| Formula | Symmetry | Case | Method | Remark | Result |
|---|---|---|---|---|---|
| CoPSe | Pbca | (001) surface, 16.6 Å film | HSE12 | doubtful: it includes the strain energy of another functional's geometry | surface energy per unit area 0.71 J m⁻² |
| Co$_{5}$Pd | P$\bar{3}$m1 | (10$\bar{1}$0) slab, 13.1 Å thick | DFT (r2SCAN) | - | net magnetization 1.61 μB/atom |
| Co$_{2}$Cu$_{5}$Pt | Cmmm | neutral platinum-on-cobalt antisite (Pt$_\text{Co}$) (next to 2 Co, 8 Cu and 2 Pt), supercell size: 32 atoms | hybrid DFT (HSE06) | doubtful: the cells may be in different spin or electronic states, so their differences needn't come from the stated change | N(E) within ~0.4 eV of E$_{F}$ 0.261 states/eV per atom; spin polarization near E$_{F}$ -16.74 %; total spin moment m$_{s}$ of the cell 14.91 μ_B; maximum spin magnetic moment on a single atom 2.433 μ_B |
| GeHf$_{2}$ | I4/mcm | (100) slab, 6.5 Å thick | hybrid DFT (HSE06) | doubtful: it includes the strain energy of another functional's geometry | surface energy per unit area 2.60 J m⁻² |
| Sc$_{2}$SiTe | R$\bar{3}$m | silicon-site phosphorus (P$_\text{Si}$), on 1 of 7 sublattice sites | HSE12 | - | N(E) within ~0.4 eV of E$_{F}$ 0.132 states/eV per atom |
| Na2ZrSe3 | C2/m | (010) surface, 12.0 Å film | DFT-PBEsol | - | theoretical bandgap energy 1.01 eV |
| ZrTe5 | Cmcm | Co substituting for Zr, 1 in 6 | HISS | - | total spin moment m$_{s}$ of the cell 3 μ_B; maximum spin magnetic moment on a single atom 2.464 μ_B |
| LaPtSi2 | C2/c | Ge substituting for Si (3-fold site), 1 in 16 | DFT (r2SCAN) | - | unit-cell parameter a 4.362 angstrom; b lattice parameter 16.97 angstrom; unit-cell parameter c 4.274 angstrom; doped-site bond distance d$_{avg}$, averaged over the 3 nearest neighbours 2.526 angstrom; change in average atomic volume 0.419 % |
| FeMn$_{5}$ | - | (010) film, approximately 11 Å thick, with V on the outermost Mn sites | DFT-PBEsol | - | work function 5.10 eV |
| CaCrNiP2 | F222 | - | DFT (r2SCAN) | - | mean atomic volume 15.7 A^3/atom |
| CaZrFe4Si4 | P4/mmm | neutral Zr vacancy, 40-atom cell | OFR2 | - | spin polarization near E$_{F}$ -37.34 %; maximum spin magnetic moment on a single atom 0.859 μ_B |
| Ba$_{5}$Sr$_{2}$ | - | (11-20) film, approximately 10 Å thick, {110} in cubic notation, with calcium replacing the outermost barium | DFT-PBEsol | - | mean nearest-neighbor separation 3.867 angstrom; thickness d from the bottommost to the topmost atom 6.449 angstrom; distance from a substituent to the closest unsubstituted atom of the slab 3.790 angstrom |
| CoSnZn | Ama2 | (100) slab, 10.3 Å thick | DFT (LDA) | - | N(E) within ~0.2 eV of E$_{F}$ 0.709 states/eV per atom |
| double perovskite CoO$_{6}$OsSr$_{2}$ | I4/m | neutral cobalt-on-osmium antisite (Co$_\text{Os}$), supercell size: 40 atoms | DFT (r2SCAN) | - | average outward relaxation of the first-neighbor shell around the defect 0.021 angstrom; greatest distance moved by any host atom 0.181 angstrom |
| AsB$_{2}$Nb$_{5}$ | Fmmm | neutral niobium vacancy (V$_\text{Nb}$) (3-fold site), 32-atom simulation cell, with respect to the elemental phases | r²SCAN+D3(BJ) | - | formation energy E$_{f}$ 4.28 eV |
| CaPdRhGe2 | I-4m2 | neutral Rh-on-Ge antisite, 25-atom cell | r²SCAN+SOC | - | N(E) within ~0.4 eV of E$_{F}$ 0.493 states/eV per atom |
| Ge$_{2}$I$_{6}$Sr | - | neutral iodine vacancy (V$_\text{I}$) (next to 1 Ge and 2 Sr) in a sheet, supercell size: 27 atoms | HSE12s | - | theoretical electronic gap between occupied and empty levels 1.410 eV; total spin moment m$_{s}$ of the cell 1 μ_B; maximum spin magnetic moment on a single atom 0.288 μ_B |
| Au$_{2}$BaMgZn | I$\bar{4}$m2 | (100) slab, 6.5 Å thick | r²SCAN+SOC | - | work function 3.33 eV |
| GeHf$_{3}$Si$_{2}$Ti$_{3}$ | P31m | - | r²SCAN+SOC | - | N(E) within ~0.4 eV of E$_{F}$ 0.592 states/eV per atom |
| AgBiSn | F$\bar{4}$3m | neutral tin self-interstitial (Sn$_\text{i}$), 24-atom simulation cell, with respect to the elemental phases | hybrid DFT (HSE06) | doubtful: it includes the strain energy of another functional's geometry | formation energy E$_{f}$ 1.15 eV |
| Ba$_{5}$Bi$_{2}$OTe | P4/mmm | tellurium-site phosphorus (P$_\text{Te}$), on 1 of 4 sublattice sites | DFT (r2SCAN) | - | unit-cell parameter a 5.210 angstrom; unit-cell parameter c 13.03 angstrom; doped-site bond distance d$_{avg}$, averaged over the 6 nearest neighbours 3.352 angstrom; change in average atomic volume -0.832 % |
| AsBiNa$_{6}$ | P$\bar{6}$m2 | (11$\bar{2}$0) slab, 5.2 Å thick | PET-MAD-S 1.6 (machine-learned potential) | - | surface energy per unit area 0.31 J m⁻² |
| GeSi$_{2}$Ti$_{2}$V | Cmmm | (100) slab, 10.6 Å thick | r²SCAN+rVV10 | - | N(E) within ~0.2 eV of E$_{F}$ 0.590 states/eV per atom |
| Cu$_{2}$NiSi | I$\bar{4}$m2 | (100) slab, 9.0 Å thick | r²SCAN+rVV10 | - | N(E) within ~0.2 eV of E$_{F}$ 0.384 states/eV per atom |
| Ba$_{3}$MoO$_{9}$Ti$_{2}$ | P$\bar{3}$m1 | - | HSE12s | - | N(E) within ~0.4 eV of E$_{F}$ 0.267 states/eV per atom |
| AuSi$_{2}$Y$_{2}$ | P4/mbm | (100) slab, 13.6 Å thick | DFT-PBEsol | - | surface energy per unit area 1.43 J m⁻² |
| Co$_{6}$Ge$_{2}$Sc$_{3}$U | P3m1 | - | WC | - | theoretical bandgap energy 0.00 eV |
| CaCu5-type Ni$_{5}$Yb | - | nickel-site cobalt (Co$_\text{Ni}$) (8-fold site), on 1 of 30 sublattice sites | PET-OMat-S (machine-learned potential) | - | ΔE$_{sub}$ 0.27 eV |
| BIr$_{6}$Sc$_{2}$ | Fm$\bar{3}$m | - | hybrid DFT (HSE06) | doubtful | N(E) within ~0.4 eV of E$_{F}$ 0.303 states/eV per atom |
| ordered Sn$_{0.6}$Ge$_{0.4}$ | C2 | tin-site arsenic (As$_\text{Sn}$) (site 1 of 6), on 1 of 18 sublattice sites | DFT (r2SCAN) | - | unit-cell parameter a 6.211 angstrom; b lattice parameter 31.03 angstrom; unit-cell parameter c 4.401 angstrom; doped-site bond distance d$_{avg}$, averaged over the 4 nearest neighbours 2.642 angstrom; change in average atomic volume -0.633 % |
| CoCNO$_{2}$H$_{5}$Cl$_{2}$ | C2/c | neutral oxygen vacancy (V$_\text{O}$), supercell size: 48 atoms | rVV10 | doubtful: the cell isn't fully relaxed | total spin moment m$_{s}$ of the cell 10 μ_B; maximum spin magnetic moment on a single atom 2.497 μ_B |
| Ru$_{6}$TaTi | P4/mmm | neutral ruthenium-on-tantalum antisite (Ru$_\text{Ta}$), supercell size: 32 atoms | HSE12 | - | N(E) within ~0.4 eV of E$_{F}$ 0.737 states/eV per atom |